compound & space group & method & remark & calculated band gap with spin-orbit coupling [eV] \\
\hline
BiIn$_{2}$S$_{4}$ & Imma, no. 74 & HSE06 & - & 0.00 \\
LiAcCu$_{2}$As$_{2}$ & P$\bar{3}$m1, no. 164 & HSE06 & - & 0.00 \\
Sr$_{2}$CoCuSn$_{4}$ & Amm2, no. 38 & r2SCAN & - & 0.00 \\
Ta2Nb3Ru & Cmmm & r2SCAN & - & 0.00 \\
LaBiS & P4/nmm, no. 129 & HSE06 & - & 0.00 \\
Pr$_{5}$Ir$_{4}$Sn$_{10}$ & P4/mbm, no. 127 & r2SCAN & 4f levels left out & 0.00 \\
Ga$_{4}$BiAs$_{3}$ & Amm2, no. 38 & HSE06 & - & 0.00 \\
VW$_{3}$B$_{4}$ & Pmm2, no. 25 & r2SCAN & - & 0.00 \\